DFT results

Al₃BP₃Sb (P3m1); PET-OMAD-S (machine-learned potential); stiffness matrix element C44 15.56 GPa; isotropic Poisson ratio (VRH) 0.366; hardness (Vickers, empirical estimate) 3.532 GPa; polycrystalline longitudinal sound velocity 5.861 km s⁻¹; aggregate shear-wave velocity V_S 2.697 km s⁻¹; θ_D^el 334.6 K
MnPd₂Hf (I4/mmm); DFT (PBEsol) (remark: doubtful: differences from other cells or methods may come from unequal k-meshes, smearings or other settings); stiffness matrix element C44 91.00 GPa